Computed values

CCSD(T)//ωB97X-D3(BJ) predicts that dissociative electron capture by gaseous AlCl(NCO) to form the AlCl⁻ anion and neutral NCO (remark: not checked against measurements) has a thermochemical onset at 0 K of 2.99 eV.

HSE06 on r2SCAN geometries predicts that a Zn atom (neighbours O at 1.91, 1.94, 1.96 and 2.00 Å; H at 1.98 Å; nearest metal Zn at 2.91 Å; 1.98 Å from the defect) at interstitial H (charge 0; as H on metal; nearest metals Zn at 1.8 Å, Zn at 1.8 Å, Zn at 2.0 Å, Zn at 2.6 Å and Ga at 2.8 Å) in amorphous gallium zinc oxide with an atomic Ga:Zn ratio of 1:2 (remark: a learned potential made the glass; the structure isn't a minimum in HSE06; the isotropic part lacks core polarization; this form is never the stable one in HSE06) has a contact hyperfine coupling to the Zn-67 nucleus of -33.3 MHz, a smallest-magnitude principal value of the ⁶⁷Zn hyperfine tensor of -23.3 MHz, a ⁶⁷Zn hyperfine tensor eigenvalue of second-largest magnitude of -37.4 MHz and a ⁶⁷Zn hyperfine principal value (largest in magnitude) of -39.3 MHz.